First-principles data

Q: What does RPBE on r2SCAN+rVV10 geometries give for a ferroelectric Pca2_1 Hf0.5Zr0.5O2(001) film sandwiched between Ti-terminated TiN(111) electrodes under short-circuit conditions (8 cation planes thick, ordered alloy, rock-salt TiN strained to fit the film, abrupt single-domain model, polarization counted from cubic fluorite, with Hf in place of all the outermost cations at its top interface, at the bottom electrode) (remark: the same calculation in r2SCAN+rVV10 missed its lab check; includes any change in the interface's bonding)?
A: The n-type Schottky barrier for P away from the electrode relative to P toward it is 0.47 eV.

Task: estimate the spin-polarized r2SCAN+rVV10 on geometries relaxed without spin result for (0001)-oriented wurtzite-type ZnO between Ti(0001) electrodes at zero bias (8 cation planes thick, hcp Ti strained to fit the film, single domain) (remark: the same calculation in r2SCAN+rVV10 missed its lab check; an electrode reconstructed; an interface reacted; carriers spilled into the film in r2SCAN+rVV10, so barriers and fields reflect a pinned band edge, not the interface; includes any change in the interface's bonding).
Answer: n-type Schottky barrier for P away from the electrode relative to P toward it -0.68 eV